W5Si3 [C2/c], In substituting for W (6-fold site), 1 in 20 / HSE / electronic density of states near the Fermi level (within about 0.4 eV) 0.442 states/eV per atom
Sc2IrCo3 [R-3m], neutral Sc_Ir, simulation box of 24 atoms / optB88-vdW / electronic density of states near the Fermi level (within about 0.4 eV) 1.206 states/eV per atom
Sr2Pd4Zn3Al [P-4m2] / GGA-PBEsol / electronic density of states near the Fermi level (within about 0.4 eV) 0.362 states/eV per atom
Zr2TaMoC4 [P1], neutral Ta_Mo, simulation box of 32 atoms / r²SCAN / electronic density of states near the Fermi level (within about 0.4 eV) 0.320 states/eV per atom
LaScHfPt2 [I-4m2] / GGA-PBEsol / electronic density of states near the Fermi level (within about 0.4 eV) 0.824 states/eV per atom / VRH shear modulus G 29.53 GPa / Young's modulus (Voigt–Reuss–Hill average) 81.75 GPa / C11 177.9 GPa / C12 77.37 GPa / C13 97.55 GPa
Ti3S5Te [P3m1] / HSE06+D3(BJ) / electronic density of states near the Fermi level (within about 0.4 eV) 0.222 states/eV per atom
Pd4Al7Co [Immm], closely spaced impurity pair / HSEsol / electronic density of states near the Fermi level (within about 0.4 eV) 0.334 states/eV per atom / spin polarisation near the Fermi level -1.46 % / net spin magnetisation per cell 4.103 Bohr magnetons / highest spin moment of any atom 2.105 Bohr magnetons
Al8C3N4 [R-3m], Si substituting for Al (next to 3 C), 12.5% Si / HSE / electronic density of states near the Fermi level (within about 0.4 eV) 0.112 states/eV per atom